According to PBEsol, the (100) surface of RuYSi (P4/nmm) (6.2 Å slab) has a surface energy per unit area of 1.87 J m-2. According to PBEsol, the (001) surface of Ir8Al (I4/mmm) (3.8 Å film) has a surface energy per unit area of 3.09 J m-2. At the HISS level, the (11-20) surface of La2Ni3Ge (P-6m2) (6.1 Å film) (remark: doubtful: it includes the strain energy of another functional's geometry) shows a surface energy per unit area of 1.36 J m-2. At the PET-OMat-S (machine-learned potential) level, the (100) surface of MoCoGa (I4mm) (11.0 Å film) shows a surface energy per unit area of 2.39 J m-2. At the SCAN+rVV10 level, the (10-11) surface of NbTa$_{6}$ (R-3) (8.2 Å slab) (remark: doubtful: it includes the strain energy of another functional's geometry) shows a surface energy per unit area of 2.92 J m-2. According to PET-MAD-S 1.6 (machine-learned potential), the (001) surface of CuMgP (P4/nmm) (18.3 Å slab) has a surface energy per unit area of 0.89 J m-2. According to HSE12, the (110) surface of GaFeMn$_{2}$ (Fm-3m) (8.2 Å slab) (remark: doubtful: it includes the strain energy of another functional's geometry) has a surface energy per unit area of 1.01 J m-2. At the MS0 level, the (100) surface of CdSbP (C2) (4.4 Å slab) (remark: doubtful: it includes the strain energy of another functional's geometry) shows a surface energy per unit area of 0.41 J m-2. According to PBEsol, the (010) surface of ZnCu$_{2}$GeS$_{2}$Se$_{2}$ (Pmn2$_{1}$) (13.2 Å slab) has a surface energy per unit area of 0.23 J m-2. At the PBEsol level, the (100) surface of In5PAs4 (Imm2) (6.4 Å film) shows a surface energy per unit area of 0.62 J m-2. At the PET-OMAD-S (machine-learned potential) level, the (0001) surface of HfSi$_{2}$ (P6$_{2}$22) (11.3 Å slab) shows a surface energy per unit area of 1.90 J m-2. At the r2SCAN+SOC level, the (100) surface of Mo$_{7}$W$_{5}$ (C2/m) (20.0 Å slab) (remark: doubtful: it includes the strain energy of another functional's geometry) shows a surface energy per unit area of 3.27 J m-2. At the r2SCAN+SOC level, the (311) surface of BaBi3 (Pm-3m) (7.6 Å film) (remark: doubtful: it includes the strain energy of another functional's geometry) shows a surface energy per unit area of 0.35 J m-2. According to HSE06, the (100) surface of AgCuAl2Te4 (I-42m) (15.2 Å film) has a surface energy per unit area of 0.73 J m-2. According to PET-MAD-S 1.6 (machine-learned potential), the (101) surface of CuAg$_{4}$ (P4/mmm) (8.4 Å slab) has a surface energy per unit area of 1.13 J m-2. According to PET-OMat-S (machine-learned potential), the (100) surface of InPd$_{2}$Pu$_{2}$ (P4/mbm) (3.7 Å slab) (remark: not the ground state) has a surface energy per unit area of 1.06 J m-2. According to PBEsol, the (101) surface of CuCo$_{2}$Ti$_{2}$ (P4/mbm) (10.5 Å slab) has a surface energy per unit area of 2.26 J m-2. At the BEEF-vdW level, the (100) surface of CaO$_{3}$ (Aea2) (11.3 Å slab) (remark: doubtful: it includes the strain energy of another functional's geometry) shows a surface energy per unit area of 0.57 J m-2. At the PBEsol+D3(BJ) level, the (010) surface of TeO$_{2}$ (Fdd2) (13.2 Å slab) (remark: doubtful: it includes the strain energy of another functional's geometry) shows a surface energy per unit area of 0.88 J m-2. According to HISS, the (010) surface of MgCdO2 (Pmmn) (9.0 Å film) (remark: doubtful: it includes the strain energy of another functional's geometry) has a surface energy per unit area of 0.77 J m-2. At the BEEF-vdW level, the (100) surface of Sn$_{3}$K$_{2}$Te$_{5}$ (C2/m) (13.6 Å slab) (remark: doubtful: it includes the strain energy of another functional's geometry) shows a surface energy per unit area of 0.18 J m-2. At the HISS level, the (001) surface of NiBa$_{2}$O$_{4}$ (I4/mmm) (12.9 Å slab) (remark: doubtful: it includes the strain energy of another functional's geometry) shows a surface energy per unit area of 0.32 J m-2. At the HSE06 level, the (11-20) surface of Ba2IrNiZn6 (R-3m) (6.6 Å film) (remark: doubtful: it includes the strain energy of another functional's geometry) shows a surface energy per unit area of 0.96 J m-2. According to r2SCAN+rVV10, the (100) surface of NiIrBaAs$_{2}$ (I-4m2) (6.0 Å slab) has a surface energy per unit area of 0.99 J m-2. At the optB88-vdW level, the (100) surface of Ga$_{2}$AgPt$_{2}$ (P4/mbm) (3.7 Å slab) (remark: doubtful: it includes the strain energy of another functional's geometry) shows a surface energy per unit area of 1.43 J m-2. According to LDA, the (11-20) surface of ZnHg$_{2}$Te$_{3}$ (P3m1) (6.7 Å slab) (remark: doubtful: it includes the strain energy of another functional's geometry) has a surface energy per unit area of 0.29 J m-2. According to PET-OMAD-S (machine-learned potential), the (10-10) surface of Zn$_{5}$Pd (P-62m) (8.2 Å slab) has a surface energy per unit area of 1.18 J m-2. According to HSE12s, the (101) surface of Al$_{3}$CuCo$_{2}$ (P4/mmm) (8.1 Å slab) (remark: doubtful: it includes the strain energy of another functional's geometry) has a surface energy per unit area of 0.55 J m-2. According to TM, the (11-20) surface of HfBe$_{2}$ (P6/mmm) (9.4 Å slab) has a surface energy per unit area of 3.01 J m-2. At the PET-OMAD-S (machine-learned potential) level, the (001) surface of Sc$_{2}$Te$_{3}$ (Fddd) (12.2 Å slab) shows a surface energy per unit area of 0.39 J m-2. At the r²SCAN level, the (110) surface of CaNiIn4 (Cmcm) (12.7 Å film) shows a surface energy per unit area of 0.87 J m-2. At the optB88-vdW level, the (001) surface of Zn$_{2}$Cu$_{2}$Au$_{2}$Pd (C2/m) (12.5 Å slab) (remark: doubtful: it includes the strain energy of another functional's geometry) shows a surface energy per unit area of 1.58 J m-2.